Calculated properties

## LaScTaIr$_2$ in I-4m2, No. 119
r2SCAN meta-GGA results
nearest neighbours (Sc–Ir): 2.62 Å
nearest neighbours (Ta–Ir): 2.62 Å
nearest neighbours (La–Ir): 3.41 Å

## Mn$_2$AuS$_4$ in Fd-3m, No. 227
r2SCAN meta-GGA results
nearest neighbours (Au–S): 2.42 Å
nearest neighbours (Mn–S): 2.42 Å

## EuBiO$_2$I in P2$_1$/m, No. 11
r2SCAN meta-GGA results
nearest neighbours (Bi–O): 2.12 Å
nearest neighbours (Eu–O): 2.42 Å
nearest neighbours (Eu–I): 3.37 Å

## Ba$_4$Sm$_2$Cu$_2$O$_9$ in P-4n2, No. 118
r2SCAN meta-GGA results
nearest neighbours (Cu–O): 1.93 Å
nearest neighbours (Sm–O): 2.25 Å
nearest neighbours (Ba–O): 2.62 Å

## La$_{12}$Ni$_6$P in Im-3, No. 204
r2SCAN meta-GGA results
nearest neighbours (Ni–Ni): 2.57 Å
nearest neighbours (La–Ni): 2.75 Å
nearest neighbours (La–P): 3.61 Å

## Ca$_4$Pd$_2$Ag$_3$ in P-3m1, No. 164
r2SCAN meta-GGA results
nearest neighbours (Ag–Ag): 2.84 Å
nearest neighbours (Pd–Ag): 2.86 Å
nearest neighbours (Ca–Pd): 2.95 Å
nearest neighbours (Ca–Ag): 3.04 Å

## Mg2Pd4Pt3 in C2/m
r2SCAN meta-GGA results
nearest neighbours (Pt–Pt): 2.73 Å
nearest neighbours (Mg–Pd): 2.74 Å
nearest neighbours (Mg–Pt): 2.74 Å
nearest neighbours (Pd–Pt): 2.76 Å

## rhombohedral K3CeCl6 in R-3, #148
r²SCAN+U results
nearest neighbours (Ce–Cl): 2.77 Å
nearest neighbours (K–Cl): 3.11 Å

## ScCo$_2$B$_2$C in I4/mmm, No. 139
r2SCAN meta-GGA results
nearest neighbours (B–C): 1.49 Å
nearest neighbours (Co–B): 2.05 Å
nearest neighbours (Sc–C): 2.36 Å

## Y$_2$ZrZn$_3$ in P-3m1, No. 164
r2SCAN meta-GGA results
nearest neighbours (Y–Zn): 2.95 Å
nearest neighbours (Zr–Zn): 3.01 Å

## Ti$_5$Ir$_4$Ga in P4/mmm, No. 123
r2SCAN meta-GGA results
nearest neighbours (Ti–Ir): 2.67 Å
nearest neighbours (Ti–Ga): 2.73 Å

## Cs3Ge9(NH3)2 in P21/c
r2SCAN meta-GGA results
nearest neighbours (N–H): 1.02 Å
nearest neighbours (Ge–Ge): 2.47 Å
nearest neighbours (Cs–N): 3.26 Å
nearest neighbours (Cs–Ge): 3.70 Å

## FeAuSb$_4$ in P2$_1$/c, No. 14
r2SCAN meta-GGA results
nearest neighbours (Fe–Sb): 2.58 Å
nearest neighbours (Au–Sb): 2.77 Å

## La$_4$YCu$_5$ in P4/mmm, No. 123
r2SCAN meta-GGA results
nearest neighbours (Y–Cu): 2.98 Å
nearest neighbours (La–Cu): 3.14 Å

## ZrAuAl in P-6m2
r2SCAN meta-GGA results
nearest neighbours (Au–Al): 2.55 Å
nearest neighbours (Zr–Au): 3.03 Å

## hexagonal Lu$_2$Fe$_{17}$
r2SCAN meta-GGA results
nearest neighbours (Fe–Fe): 2.37 Å
nearest neighbours (Lu–Fe): 2.91 Å

## C$_{16}$H$_{16}$ClN$_3$O$_4$ in P-1, No. 2
r²SCAN+rVV10 results
nearest neighbours (C–H): 1.08 Å
nearest neighbours (C–O): 1.21 Å
nearest neighbours (N–N): 1.30 Å
nearest neighbours (C–N): 1.35 Å
nearest neighbours (C–C): 1.38 Å
nearest neighbours (C–Cl): 1.81 Å

## Co3(N2H4)2(N3)6 in P21/c
r2SCAN meta-GGA results
nearest neighbours (N–H): 1.02 Å
nearest neighbours (N–N): 1.15 Å
nearest neighbours (Co–N): 2.07 Å

## lithium strontium hexafluoroaluminate (LiSrAlF$_6$) in P2$_1$/c, No. 14
r2SCAN meta-GGA results
nearest neighbours (Al–F): 1.76 Å
nearest neighbours (Li–F): 1.85 Å
nearest neighbours (Sr–F): 2.38 Å

## TiCu$_4$Ag in F-43m, No. 216
r2SCAN meta-GGA results
nearest neighbours (Cu–Cu): 2.41 Å
nearest neighbours (Cu–Ag): 2.82 Å
nearest neighbours (Ti–Cu): 2.82 Å

## ScZn$_2$Ge in P4/mmm, No. 123
r2SCAN meta-GGA results
nearest neighbours (Sc–Ge): 2.79 Å
nearest neighbours (Zn–Zn): 2.79 Å

## CaPd$_3$ in R-3m, No. 166
r2SCAN meta-GGA results
nearest neighbours (Pd–Pd): 2.65 Å
nearest neighbours (Ca–Pd): 3.05 Å

## Li$_2$AgBr$_3$ in Imm2, No. 44
r²SCAN+rVV10 results
nearest neighbours (Li–Br): 2.50 Å
nearest neighbours (Ag–Br): 2.68 Å

## Pd$_8$Ag in I4/mmm, No. 139
r2SCAN meta-GGA results
nearest neighbours (Pd–Pd): 2.77 Å
nearest neighbours (Pd–Ag): 2.78 Å